Computed values

rhombohedral Co5Ir2 (#166), +2.25% (0001) biaxial strain by PET-OMat-S (machine-learned potential) => volume 12.6 Å³/atom